AlN (wurtzite), Mg content 16.7% and Hf content 16.7% of cation sites, (0001) layer under equibiaxial strain of +3%, one Al32Mg8Hf8N48 special quasi-random cell, domain-wall-free polarity inversion through the h-BN-like layered structure by DFT-LDA (remark: not checked against measurements) → ΔEsw (switching barrier) 53.9 meV per formula unit, end-point energy difference of the switching path (final minus initial) at fixed dopant arrangement -6.7 meV per formula unit, spontaneous polarization Ps (half the switched charge along c) 91.4 μC/cm2
polar orthorhombic HfO2 (space group 29) with cation-site Lu at 6.25% and compensating O vacancies on 1.56% of the O sublattice, biaxially strained (-2%) (001) film, single Hf30Lu2O63 SQS, coherent polarization reversal, O-crossing path through Pbcm (cation planes traversed) by DFT-LDA (remark: not checked against measurements) → ΔEsw (switching barrier) 145.2 meV per formula unit, end-point energy difference of the switching path (final minus initial) at fixed dopant arrangement 1.9 meV per formula unit, spontaneous polarization Ps (half the switched charge along c) 67.0 μC/cm2
wurtzite AlN with Zr on 6.25% of the cation sites and compensating vacancies on 2.08% of the cation sites, (0001) film at +2% biaxial strain, one quasi-random Al44Zr3N48 cell, uniform polarization reversal through the layered hexagonal structure by DFT-LDA (remark: not checked against measurements) → ΔEsw (switching barrier) 167.8 meV per formula unit, end-point energy difference of the switching path (final minus initial) at fixed dopant arrangement 0.1 meV per formula unit, spontaneous polarization Ps (half the switched charge along c) 114.5 μC/cm2
GaN (wurtzite), Ca content 8.33% and Si content 8.33% of cation sites, (0001) film, εxx = εyy = +2%, single SQS cell (Ga40Ca4Si4N48), lowest unconstrained switching pathway found, 48 f.u. switched by r2SCAN meta-GGA (remark: not checked against measurements) → ΔEsw (switching barrier) 84.2 meV per formula unit